Calculated properties

Task: estimate the scalar-relativistic PBE0 result for an isolated neutral Zn–Br atom pair (lowest state found, impact parameter b = 0, vs. Ecm) (remark: not checked against measurements).
Answer: distance of closest approach (at 1 eV) 1.778 Å, distance of closest approach (at 3 eV) 1.683 Å, distance of closest approach (at 10 eV) 1.503 Å, distance of closest approach (at 30 eV) 1.282 Å, distance of closest approach (at 100 eV) 1.019 Å and distance of closest approach (at 300 eV) 0.803 Å

Q: What does r2SCAN+rVV10 give for one gold atom on free-standing graphene with a six-atom hole (one ring) whose 6 rim atoms each carry one hydrogen atom (at its adsorption site) (remark: this method missed its lab check)?
A: The distance from the sheet's mid-plane is 2.12 Å.